Computed values

HISS run on TlInZnSiTe₄ (I222) finished: volume = 30.7 Å³/atom
AM05 run on In2Al2NAs3 (P3m1) finished: volume = 22.2 Å³/atom